Calculated properties

Q: What does ωB97M-V//ωB97X-D3(BJ) give for electron-impact ion-pair formation from gas-phase ReO3Br giving ReO3⁺ and Br⁻ (remark: not checked against measurements)?
A: The Eth (thermochemical, 0 K) is 10.92 eV.

Task: estimate the HSE06 (partly with r²SCAN force constants) + T-matrix and Boltzmann transport result for a Fe_i center in indium gallium zinc oxide [R3m] (orientationally averaged, ordered configuration, +3 charge state with 5 unpaired electrons, without scattering by free carriers) (remark: the same calculation in r2SCAN missed its lab check on dopants that give free carriers; the defect's scattering is probably a little low; leaves out scattering by the defect's spin or reorientation; the real, disordered material conducts heat much less well).
Answer: lattice heat conductivity for 1 × 10¹⁷ defects per cubic centimetre at 300 K 25.4 W/(m K), κL at 300 K with 1 × 10¹⁸ defects/cm³ 25.1 W/(m K), κ_lat(300 K) at a defect concentration of 1×10¹⁹ cm⁻³ 23.1 W/(m K), κL at 300 K with 1 × 10²⁰ defects/cm³ 16.4 W/(m K) and lattice thermal conductivity at 300 K for a defect concentration of 1 × 10²¹ cm⁻³ 8.46 W/(m K)